## Sc$_{5}$AlN$_{6}$ [C2/m], (100)-oriented surface, film thickness 20.1 Å
GGA-PBE results
electron affinity (EA): 3.26 eV

## SnSiC2 [P63mc], neutral Si-on-Sn antisite, 32-atom cell
HSE06@PBE results
calculated widest DOS gap near the Fermi level E$_{F}$: 1.951 eV
calculated HOMO-LUMO gap: 1.951 eV